DFT results

| compound | system | theory | remark | quadrupole coupling C_Q of ⁶⁷Zn [MHz] |
|---|---|---|---|---|
| amorphous InGaZnO4 | Zn atom (bonded to 4 O; 3.88 Å from the defect) at interstitial H (charge -1; as a hydroxyl; nearest metals Zn at 2.5 Å, Zn at 2.5 Å, Ga at 2.7 Å, In at 2.9 Å and Ga at 3.0 Å) | HSE06 on r2SCAN geometries | such values missed their lab check; a learned potential made the glass; it may ionize in a larger cell; metals trap two of the electrons, and in HSE06 such forms are almost never as stable as charge +1 | -13.7 |